Computed values

Calculations on a surface Ir atom (bonded to 9 Ir, and to Cl and Ti of the adsorbate; 0.1 Å above the adsorbate-free surface's top heavy atom) beside intact adsorbed TiCl4 on bare (111)-oriented iridium surface (θ = 0.98 nm⁻²) with PBEsol ΔSCF on r²SCAN+rVV10 geometries (remark: its lab check passed, but had no case like this) yield an Ir 4f7/2 BE (vs. EF, one-point calibration to experiment) of 60.57 eV and an Ir 4f7/2 binding energy shift relative to the substrate peak of -0.24 eV.